compound; space group; case; theory; mean distance to the closest neighbouring atom [Å]; extent of the slab's atomic coordinates along the surface normal [Å]; separation of the closest pair of atoms [Å]
Ag2SrS2; P-3m1; (0001)-oriented surface, 20.7 Å film; HSE06; 2.696; 18.69; 2.546
Zn2SrF6; C2/m; (010)-oriented surface, 4.0 Å film; HSE06; 1.996; 2.965; 1.894
GaZn2Ca3; P4/mmm; (110)-oriented surface, 7.6 Å film; r2SCAN; 3.099; 5.324; 3.015
GaInTe; P3m1; (11-20)-oriented surface, 10.4 Å film; r2SCAN; 2.845; 8.608; 2.781
rutile molybdenum(IV) oxide; -; (110)-oriented surface, 13.9 Å film; r2SCAN; 1.935; 13.70; 1.808
YSc2ZrSb2; I4mm; (100) surface, 4.2 Å film; r2SCAN; 2.974; 2.899; 2.947
ZnCaBaAs2; Cmc2_1; (010)-oriented surface, 8.5 Å film; HSE06; 2.767; 6.590; 2.500
Sc6FeSe2; P-62m; (10-10) surface, 12.7 Å film; r2SCAN; 2.698; 11.10; 2.486
RbO8; C2/m; (100)-oriented surface, 7.0 Å film; PBEsol; 1.421; 5.002; 1.224
SrAuP; P-6m2; (11-20) surface, 6.4 Å film; r2SCAN; 2.645; 4.590; 2.414
PdCoFeMn; P4mm; (110)-oriented surface, 3.8 Å film; PBEsol; 2.396; 2.006; 2.237
Zn5PdPt4; P4/mmm; (110)-oriented surface, 8.0 Å film; r2SCAN; 2.618; 6.239; 2.585